[RS-DDH] M'-lutetium tantalate: theoretical VBM–CBM gap = 6.08 eV
[PET-OMat-S (machine-learned potential)] Ta2NbAsO10 (Cm): lowest zone-centre optic mode frequency (negative when imaginary) = 24.85 cm⁻¹
[SevenNet-0 (machine-learned potential)] Rh2HgGa (P4_2/mmc): K_0 = 155 GPa
[PET-OMat-S (machine-learned potential)] ordered Ga0.5In0.5P0.625As0.375 (Pmm2): shear modulus (VRH average) = 33.82 GPa, isotropic Young's modulus in the Voigt–Reuss–Hill (VRH) scheme = 85.39 GPa, Poisson's ratio (Voigt–Reuss–Hill average) = 0.262, estimated Vickers hardness (empirical correlation) = 5.107 GPa, polycrystalline P-wave velocity = 4.726 km/s, transverse elastic wave velocity in the polycrystal = 2.682 km/s
[HSE06] ordered W0.375Mo0.625 (Imm2): theoretical VBM–CBM gap = 0.00 eV
[HSEsol] TaSe2 (R-3m), +2.4% uniaxial strain along [1-100]: electronic density of states near the Fermi level (within about 0.2 eV) = 0.454 states/eV per atom, average electron speed at the Fermi level = 6.153 10⁵ m/s
[PET-MAD-S 1.6 (machine-learned potential)] Ba2ZrTiN4 (P4mm) (remark: without LO-TO splitting): highest optical phonon frequency at Γ = 757 cm⁻¹
[MACE-MPA-0 (machine-learned potential)] Nb7Ni (I4/mmm) (remark: without LO-TO splitting): highest optical phonon frequency at Γ = 200 cm⁻¹